MS1 predicts that GeSi2 in P-3m1 (at 1.5 GPa) has a cell volume per atom of 21 Å³ per atom.
DFT-r2SCAN gives K2Ag2Cd2SeS3 in #1 a cell volume per atom of 27 Å³ per atom.
PET-OMAD-S (machine-learned potential) predicts that Ge3Sn5 in P-43m has a cell volume per atom of 30 Å³ per atom.
SOGGA11 gives AlBN2 in R3m (+1% biaxial strain in the (0001) plane) a cell volume per atom of 8 Å³ per atom.